Calculated properties

Task: estimate the PBEsol result for the (11-20) surface of MgSnN2 [R3m] (6.8 Å film).
Answer: ionization potential 5.1 eV

Q: What does PBE0@PBE give for the (112̄0) facet of InGaAsP [P3m1, no. 156] (8.3 Å thin film)?
A: The ionization potential is 6.0 eV.

Task: estimate the PBE result for the (101̄0) facet of hexagonal diamond Si [P6₃/mmc, no. 194] (16.7 Å thick hydrogen-passivated film).
Answer: ionization potential 4.5 eV

Task: estimate the r2SCAN result for neutral Bi on the Sb site (Bi_Sb) (site 1 of 3) in a sheet of BiSb₃Se₆ (20-atom supercell).
Answer: ionization potential 5.7 eV

Task: estimate the B3LYP result for the (010) facet of cobalt phosphide CoP₂ [P2₁/c, no. 14] (11.1 Å thin film) (remark: doubtful: the step to a band edge, which was taken from another method's bands, may not hold here).
Answer: ionization potential 5.6 eV

Task: estimate the r2SCAN result for the (112̄0) facet of rhombohedral BiAlO₃ [R3c, no. 161] (5.4 Å thin film).
Answer: ionization potential 4.7 eV

Q: What does WC give for the (0001) surface of alpha-Al2O3 [R-3c] (8.7 Å film)?
A: The ionization potential is 6.8 eV.

Task: estimate the r2SCAN result for neutral Se on the Te site (Se_Te) (site 2 of 3) in a sheet of ordered Sb₂Se₀.₅Te₂.₅ (20-atom supercell) (remark: doubtful).
Answer: ionization potential 5.2 eV